Computed values

r2SCAN on HSE06 geometries predicts that the Be(C)–Be(C) center in cubic diamond (carbon) (net charge 0, S = 1 spin state, roughly trigonal (C_3v)) has a net spin on all the Be atoms of 0.16 electrons and a net spin on all the C atoms of 1.84 electrons.